Relaxed structures from a DFT study of Mn on Al's site in Al2SbAs (P-4m2)

They can include metastable forms and reference structures, such as a clean host or a free molecule. Learned potentials proposed many of the starting structures, and made any amorphous part.

A periodic cell (Al23As12MnSb12, charge +4, net moment 2 μB), relaxed in HSE06:
48
Lattice="-4.1789 -8.3578 -5.9181 4.1789 -8.3578 5.9181 -8.3578 4.1789 5.9181" pbc="T T T"
Sb -4.171 -8.304 -5.868
Mn -4.172 -6.258 -4.072
As -6.421 -6.272 -2.985
Al -6.282 -8.385 -1.652
Al -6.287 -4.171 -1.659
Al -2.073 -12.562 -1.598
Al -2.06 -8.375 -1.624
Al -2.068 -4.167 -1.62
Sb -4.183 -8.343 -0.076
Sb -4.192 -4.204 -0.067
Sb 0.017 -12.581 0.04
Sb -8.369 -4.205 -0.028
Sb 0 -4.148 0
Al -0.012 -10.463 1.641
Al -4.187 -10.428 1.606
Al -8.354 -6.294 1.639
Al -4.18 -6.281 1.626
Al 0.009 -6.266 1.589
Al -8.245 -2.087 1.6
Al -4.153 -2.11 1.601
Al 0.029 -2.076 1.642
As -2.116 -10.436 2.947
As -2.078 -6.269 2.928
As -2.073 -2.106 2.934
As -6.269 -10.432 2.951
As 2.069 -10.429 2.981
As -10.421 -6.29 2.98
As -6.265 -6.286 2.961
As 2.088 -6.266 2.96
As -10.286 -2.094 2.956
As -6.205 -2.098 2.969
Al -6.28 -12.504 4.295
Al -6.268 -8.371 4.316
Al -2.09 -8.345 4.275
Al 2.101 -8.335 4.315
Al -6.282 -4.193 4.301
Al -2.09 -4.187 4.274
Al -6.293 -0.001 4.302
Sb -0.008 -8.361 5.888
Sb -4.163 -8.333 5.891
Sb -8.348 -4.206 5.917
Sb -4.171 -4.171 5.874
Sb -0.005 -4.168 5.883
Sb -4.18 -0.007 5.869
Al -0.132 -6.257 7.52
Al -4.229 -6.248 7.551
Al -4.184 -2.095 7.554
As -2.165 -6.251 8.904

A periodic cell (Al23As12MnSb12, charge +1, net moment 3 μB), relaxed in DD-RSH-CAM with forces of up to 0.11 eV/Å left:
48
Lattice="-4.1789 -8.3578 -5.9181 4.1789 -8.3578 5.9181 -8.3578 4.1789 5.9181" pbc="T T T"
Mn -4.176 -6.262 -4.095
As -6.448 -6.273 -2.947
Al -2.12 -12.553 -1.592
Al -6.305 -8.367 -1.605
Al -2.072 -8.364 -1.595
Al -6.315 -4.187 -1.613
Al -2.074 -4.172 -1.586
Sb -4.186 -8.346 -0.045
Sb -8.366 -4.171 0.021
Sb -4.192 -4.19 -0.047
Al -4.148 -2.103 1.547
Al -0.021 -10.47 1.648
Al -4.191 -10.435 1.55
Al -8.344 -6.272 1.588
Al -4.176 -6.267 1.552
Al 0 -6.266 1.611
Al -8.25 -2.08 1.584
Al 0.022 -2.064 1.658
As -6.263 -10.44 2.937
As -6.248 -6.266 2.939
As -2.097 -6.27 2.937
As -2.127 -10.454 2.95
As 2.073 -10.452 2.966
As -10.417 -6.272 2.978
As 2.092 -6.272 2.962
As -10.256 -2.087 2.997
As -6.193 -2.085 2.958
As -2.087 -2.093 2.951
Al -6.239 -12.52 4.297
Al -6.235 -8.36 4.298
Al -2.098 -8.357 4.301
Al 2.061 -8.356 4.323
Al -6.243 -4.181 4.297
Al -2.101 -4.184 4.301
Al -6.254 0.003 4.319
Sb -4.166 -8.353 5.913
Sb -0.018 -8.356 5.907
Sb -8.34 -8.336 5.867
Sb -8.331 -4.201 5.913
Sb -4.176 -4.184 5.921
Sb -0.024 -4.186 5.914
Sb -8.341 0.035 5.925
Sb -4.184 -0.006 5.934
Al -4.218 -6.269 7.503
Al -0.117 -6.274 7.495
Al -4.183 -2.098 7.508
As -2.155 -6.266 8.883
Sb -4.163 -4.197 11.794

A periodic cell (Al23As12MnSb12, net moment 4 μB), relaxed in DD-RSH-CAM with forces of up to 0.10 eV/Å left:
48
Lattice="-4.1789 -8.3578 -5.9181 4.1789 -8.3578 5.9181 -8.3578 4.1789 5.9181" pbc="T T T"
As -6.404 -6.267 -2.906
Al -2.124 -12.535 -1.643
Al -6.31 -8.341 -1.578
Al -2.06 -8.341 -1.57
Al -6.318 -4.195 -1.576
Al -2.063 -4.185 -1.564
Sb -8.373 -8.364 0.034
Sb -4.183 -8.35 -0.017
Sb -8.38 -4.156 0.033
Sb -4.189 -4.178 -0.017
Al -0.009 -10.515 1.628
Al -4.171 -10.448 1.557
Al -8.36 -6.26 1.595
Al -4.175 -6.262 1.571
Al -0.007 -6.271 1.599
Al -8.307 -2.077 1.624
Al -4.162 -2.091 1.577
Al 0.003 -2.02 1.629
Mn 0.004 -14.622 1.745
As -6.251 -10.452 2.924
As -6.257 -6.259 2.938
As 2.078 -6.279 2.942
As -2.106 -10.469 2.961
As 2.086 -10.483 2.957
As -2.094 -6.272 2.951
As -10.44 -6.235 2.965
As -10.311 -2.081 3.032
As -6.223 -2.088 2.971
As -2.091 -2.07 2.965
Al -6.236 -12.538 4.279
Al -6.227 -8.359 4.27
Al -2.089 -8.366 4.306
Al 2.05 -8.373 4.281
Al -6.252 -4.184 4.313
Al -2.086 -4.175 4.303
Al -6.255 0.005 4.321
Sb -8.354 -8.368 5.8
Sb -4.171 -8.37 5.912
Sb -0.008 -8.356 5.911
Sb -8.332 -4.224 5.934
Sb -4.169 -4.181 5.912
Sb -0.005 -4.193 5.905
Sb -8.333 0.042 5.941
Al -4.2 -6.274 7.493
Al -0.052 -6.273 7.515
Al -4.184 -2.102 7.511
As -2.129 -6.279 8.865
Sb -4.182 -4.163 11.726

A periodic cell (Al23As12MnSb12, charge -1, net moment 5 μB), relaxed in DD-RSH-CAM with forces of up to 0.14 eV/Å left:
48
Lattice="-4.1789 -8.3578 -5.9181 4.1789 -8.3578 5.9181 -8.3578 4.1789 5.9181" pbc="T T T"
As -2.098 -10.418 -2.966
As -6.402 -6.268 -2.905
Al -2.075 -12.51 -1.617
Al -6.308 -8.345 -1.59
Al -2.045 -8.341 -1.582
Al -6.32 -4.188 -1.592
Al -2.047 -4.192 -1.584
Sb -4.178 -8.352 -0.022
Sb -8.383 -4.155 0.022
Sb -4.181 -4.176 -0.033
Sb 0.02 -4.178 0.031
Al -0.006 -10.478 1.558
Al -4.187 -10.447 1.572
Al -8.364 -6.255 1.597
Al -4.172 -6.258 1.565
Al 0.011 -6.269 1.601
Al -8.318 -2.079 1.623
Al -4.155 -2.092 1.573
Al 0.01 -2.058 1.561
Mn -0.002 -14.623 1.697
As -2.097 -10.458 2.942
As 2.067 -10.479 2.945
As -6.251 -6.256 2.936
As -6.264 -10.45 2.955
As -2.09 -6.269 2.951
As 2.083 -6.276 2.977
As -10.323 -2.087 3.024
As -6.22 -2.089 2.962
As -2.076 -2.08 2.95
Al -6.285 -12.557 4.31
Al -2.092 -8.369 4.305
Al 2.1 -8.393 4.303
Al -6.279 -8.341 4.303
Al -6.262 -4.179 4.317
Al -2.085 -4.171 4.308
Al -6.265 0 4.326
Sb -4.18 -8.368 5.907
Sb 0.003 -8.358 5.9
Sb -8.358 -8.338 5.86
Sb -8.332 -4.181 5.946
Sb -4.172 -4.178 5.918
Sb 0.007 -4.189 5.905
Sb -4.191 -0.011 5.952
Al -4.208 -6.279 7.502
Al -0.046 -6.277 7.513
Al -4.191 -2.1 7.532
As -2.124 -6.285 8.861
Sb -4.184 -4.197 11.783

A periodic cell (Al23As12MnSb12, charge +4), relaxed in DD-RSH-CAM with forces of up to 0.16 eV/Å left:
48
Lattice="-4.1789 -8.3578 -5.9181 4.1789 -8.3578 5.9181 -8.3578 4.1789 5.9181" pbc="T T T"
As -6.327 -6.332 -3.025
Al -6.241 -4.213 -1.67
Al -2.09 -4.181 -1.653
Al -2.108 -12.558 -1.641
Al -6.285 -8.396 -1.613
Al -2.072 -8.39 -1.618
Sb -8.322 -4.197 -0.07
Sb -4.179 -8.364 -0.034
Sb -4.179 -4.195 -0.046
Sb -0.005 -16.503 0.102
Al -4.182 -10.448 1.609
Al -8.356 -6.267 1.624
Al -4.19 -6.276 1.606
Al -0.029 -6.274 1.589
Al -8.239 -2.093 1.606
Al -4.146 -2.107 1.612
Al 0.003 -2.035 1.606
Al 0.009 -10.486 1.657
Mn 0.029 -14.528 1.82
As -2.105 -10.477 2.945
As -6.28 -10.436 2.932
As -10.44 -6.279 2.937
As -6.277 -6.272 2.946
As -2.115 -6.295 2.937
As 2.044 -6.282 2.947
As -10.312 -2.139 2.924
As -2.069 -2.097 2.942
As 2.094 -10.406 3.009
As -6.197 -2.092 2.97
Al -6.251 -8.364 4.281
Al -2.074 -8.377 4.283
Al -6.277 -4.193 4.305
Al -2.066 -4.201 4.275
Al -6.306 0.007 4.303
Al -6.278 -12.466 4.35
Al 2.069 -8.305 4.371
Sb -8.353 -8.448 5.905
Sb -4.169 -8.342 5.872
Sb -0.048 -8.349 5.935
Sb -8.34 -4.235 5.917
Sb -4.154 -4.171 5.865
Sb 0.003 -4.187 5.911
Sb -8.365 0.014 5.901
Sb -4.194 -0.013 5.875
Al -4.214 -6.257 7.556
Al -0.104 -6.257 7.56
Al -4.212 -2.093 7.559
As -2.151 -6.219 8.93

A periodic cell (Al23As12MnSb12, charge +2, net moment 2 μB), relaxed in DD-RSH-CAM:
48
Lattice="-4.1789 -8.3578 -5.9181 4.1789 -8.3578 5.9181 -8.3578 4.1789 5.9181" pbc="T T T"
Mn -4.175 -6.252 -4.078
As -6.462 -6.266 -2.922
Al -2.116 -12.557 -1.599
Al -6.305 -8.37 -1.608
Al -2.075 -8.373 -1.604
Al -6.308 -4.166 -1.629
Al -2.084 -4.164 -1.596
Sb -4.183 -8.347 -0.038
Sb -8.383 -4.181 0.027
Sb -4.198 -4.185 -0.03
Al -0.022 -10.478 1.645
Al -4.191 -10.436 1.55
Al -8.349 -6.281 1.597
Al -4.177 -6.27 1.559
Al 0.001 -6.268 1.616
Al -8.249 -2.078 1.584
Al -4.149 -2.094 1.554
Al 0.019 -2.06 1.658
As -6.264 -10.438 2.932
As -6.25 -6.277 2.94
As -2.096 -6.265 2.937
As -2.127 -10.44 2.951
As 2.078 -10.449 2.963
As -10.419 -6.279 2.978
As -10.247 -2.09 3.016
As -6.192 -2.091 2.962
As -2.086 -2.089 2.955
Al -6.242 -12.52 4.266
Al -6.236 -8.367 4.293
Al 2.072 -8.357 4.307
Al -2.092 -8.348 4.293
Al -6.249 -4.192 4.285
Al -2.1 -4.181 4.293
Al -6.262 -0.002 4.302
Sb -8.336 -12.53 5.897
Sb -8.34 -8.353 5.878
Sb -4.161 -8.356 5.913
Sb -0.006 -8.357 5.907
Sb -8.324 -4.203 5.921
Sb -4.175 -4.187 5.92
Sb -0.02 -4.18 5.913
Sb -8.341 0.034 5.931
Sb -4.194 -0.009 5.939
Al -4.219 -6.274 7.495
Al -0.113 -6.269 7.481
Al -4.186 -2.105 7.507
As -2.153 -6.269 8.88
As -6.263 -2.094 8.878

A periodic cell (Al23As12MnSb12, charge +4, net moment 2 μB), relaxed in DD-RSH-CAM with forces of up to 0.12 eV/Å left:
48
Lattice="-4.1789 -8.3578 -5.9181 4.1789 -8.3578 5.9181 -8.3578 4.1789 5.9181" pbc="T T T"
Mn -4.171 -6.256 -4.058
As -6.465 -6.271 -2.937
Al -2.08 -12.554 -1.605
Al -6.291 -8.386 -1.64
Al -2.056 -8.376 -1.617
Al -6.301 -4.167 -1.648
Al -2.063 -4.164 -1.613
Sb -4.182 -8.344 -0.072
Sb -4.192 -4.197 -0.067
Sb -8.383 -4.192 -0.017
Sb 0.009 -4.145 0.013
Al -0.021 -10.475 1.637
Al -4.187 -10.432 1.602
Al -8.356 -6.288 1.641
Al -4.176 -6.275 1.615
Al 0.008 -6.268 1.6
Al -8.236 -2.078 1.613
Al -4.14 -2.105 1.596
Al 0.03 -2.064 1.645
As -6.265 -10.431 2.946
As -2.118 -10.439 2.947
As -6.258 -6.281 2.949
As -2.082 -6.27 2.93
As -2.07 -2.102 2.939
As 2.059 -10.441 2.971
As -10.425 -6.282 2.979
As 2.086 -6.267 2.963
As -10.239 -2.091 3.002
As -6.187 -2.094 2.967
Al -6.278 -12.511 4.279
Al -6.269 -8.364 4.306
Al -2.089 -8.348 4.277
Al 2.102 -8.349 4.301
Al -6.279 -4.192 4.29
Al -2.091 -4.187 4.273
Al -6.289 0.001 4.298
Sb -8.347 -12.523 5.92
Sb -8.347 -8.362 5.906
Sb 0 -8.36 5.878
Sb -4.167 -8.337 5.88
Sb -8.337 -4.206 5.925
Sb -4.173 -4.177 5.878
Sb -0.008 -4.175 5.881
Sb -4.186 -0.011 5.887
Al -4.237 -6.258 7.548
Al -0.131 -6.265 7.523
Al -4.187 -2.103 7.561
As -2.168 -6.258 8.892
